Calculated properties

compound; method; Mo-Cl bond length within the adsorbate [Å]
Mo(CH₃)Cl_ads on molybdenum (110); rev-vdW-DF2; 2.41